According to r2SCAN, Th2TcMn3 (R-3m) has a volume of 19 Å³ per atom.
According to r2SCAN, the (110) face of triclinic diantimony tetroxide (SbO$_{2}$) (P$\bar{1}$) (remark: may be polar) has a surface energy of 0.6 J/m².
At the r2SCAN level, tetragonal BaFe$_{2}$Ge$_{2}$ (I4/mmm) shows a volume of 22 Å³ per atom.
At the a learned potential, on a structure that the potential relaxed and DFT didn't level, AuReN2 (P63/mmc) shows a volume by a learned potential, on a structure that it relaxed and DFT didn't of 11.53 Å³ per atom, a formation energy by a learned potential, on a structure that it relaxed and DFT didn't of 0.166 eV per atom and an energy above rivals by a learned potential, on a structure that it relaxed and DFT didn't of 190 meV per atom.
According to r2SCAN, monoclinic Ca$_{3}$La$_{2}$N$_{4}$ (C2/c) has an energy of formation of -1.1 eV per atom.
At the r2SCAN level, rhombohedral zinc titanium nitride (ZnTiN$_{2}$) (R$\bar{3}$m) shows a bulk modulus of 232 GPa.
At the r²SCAN+rVV10 level, monoclinic HfSi$_{2}$N$_{4}$ (P2$_{1}$/c) shows a net moment of 0.0 μB per atom.
At the r²SCAN+rVV10 level, monoclinic Ru$_{3}$S$_{5}$F$_{2}$ (Pc) shows a net moment of 0.0 μB per atom.
At the HSE06, with r²SCAN's spin-orbit correction and a shift set by hand level, orthorhombic LiBaMgSbTe (Pnma) (light: 638, lifetime: 1, gap: HSE06, bands: semilocal, shift: 0.44) (remark: with an input set by hand) shows a calculated band gap in the cell of 1.72 eV.
At the G₀W₀@r²SCAN level, trigonal Sr$_{4}$Sb$_{2}$O$_{9}$ (P321) shows a least direct gap by G0W0 from r2SCAN of 5.68 eV and an excess of the least direct gap over the band gap by G0W0 from r2SCAN of 0.03 eV.
According to r2SCAN, orthorhombic TiNiH$_{3}$ (Cmcm) has an energy of formation of -0.4 eV per atom.
At the r2SCAN level, V3W5Cu2 (P-1) shows an energy of formation of -0.1 eV per atom.
According to r²SCAN+U, monoclinic Ni$_{2}$ScNbO$_{6}$ (P2$_{1}$/c) has a volume of 11 Å³ per atom.
At the r²SCAN+U level, La2CuO4 (Cmce) shows a net moment per magnetic atom with spins free to turn of 0.00 μB.
At the r2SCAN level, tetragonal NbCr$_{4}$Al$_{8}$ (I4/mmm) shows an energy of formation of -0.1 eV per atom.
At the r²SCAN+U level, triclinic Mg$_{2}$MoO$_{5}$ (P$\bar{1}$) shows an energy of formation of -2.6 eV per atom.